Crystal  Space group  System  Theory  Remark  E_vac − EF [eV]
(010)-oriented Co2 Ni3 Pt1 surface  Amm2  5.1 Å thin film  HSEsol  doubtful: the run may have ended in a false, metastable or unconverged electronic or spin state  4.53
(110)-oriented As2 S1 Sc6 surface  C2/m  7.0 Å thin film  optPBE-vdW  -  3.60
(001)-oriented Cu2 In1 surface  Cmcm  8.5 Å thin film  HSE06  doubtful  4.37
Hf1 Nb1 S6 Zr1  P312  freestanding sheet, 4-layer slab  r2SCAN+D3(BJ)  -  5.47
TiMo8  C2/m  (100) surface, 6.0 Å film  PBEsol  -  4.05
Sc3 Se1 Si1  -  film, in (100) orientation,, ≈15-Å-thick layer with the outermost Sc substituted by Ga, indices in the ordered crystal's lattice basis  r2SCAN  -  4.61
(110)-oriented Al1 Zr4 surface  I4/m  9.9 Å thin film  vdW-DF3-opt1  -  3.55
CoSe2 (cobalt diselenide)  -  film, in (001) orientation,, thickness ~10 Å, Te replacing the outermost Se atoms  WC  -  4.91
Y6PdBi2  P-62m  (10-10) surface, 21.7 Å film  PBEsol  -  3.21
(11-20)-oriented C3 Hf1 Nb1 W1 surface  P3m1  7.9 Å thin film  vdW-DF2  -  4.30
(11-20)-oriented Ge1 S2 Sc3 surface  P-3m1  5.6 Å thin film  PBEsol  -  3.75
V5Si  Cmmm  (100) surface, 8.1 Å film  r2SCAN  -  4.87